First-principles data

* B1 Be2 N4 P1 (I-4, no. 82): TASK calculated direct–fundamental bandgap difference (TASK) 0.00 eV
* Ag2 Hg1 S2 Se2 Si1 (C2, no. 5): r2SCAN net magnetization 0.00 μ_B/atom